DFT results

DFT (PBEsol) gives a neutral S vacancy (VS) in a sheet of InGaSSe (36 atoms per supercell) (remark: doubtful) an E$_{vac}$ − E$_{VBM}$ of 5.49 eV.
DFT (PBEsol) predicts that the rutile hafnium dioxide(100) surface (12.1 Å thick film) has a conduction band minimum below the vacuum level of 3.83 eV. As measured, HfO2 (phase not stated) has an electron affinity of 2.5 eV.
DFT (PBE) predicts that a (10$\bar{1}$0)-oriented slab of Sc$_2$VN$_3$ (parent-cubic {211} orientation, with a thickness of about 8 Å) has a work function φ of 2.96 eV.
DFT (PBEsol) gives a neutral native Nb interstitial ($\mathrm{Nb_{i}}$) in NbMoGe$_4$ (space group Pmc2$_1$, no. 26) (24 atoms per supercell) a maximum atomic displacement in the host lattice of 0.378 angstrom.
PET-MAD-S 1.6 (machine-learned potential) gives AuInSn (space group R$\bar{3}$m, no. 166) a volume of 24.6 Å³ per atom.
hybrid DFT (HSE06) gives Mg2CdZn3Se6 (space group P31m) a calculated band gap E$_g$ of 2.68 eV.
DFT (PBEsol) predicts that a neutral P-on-Ga antisite defect (PGa) in In$_3$GaP$_4$ (space group Amm2, no. 38) (32-atom supercell, referenced to the pure elements) has a formation enthalpy of 2.36 eV.
DFT (PBEsol) predicts that the (11-20) surface of ScZnInO4 (space group R3m) (5.1 Å film) has a γ$_{surf}$ of 1.19 J m-2.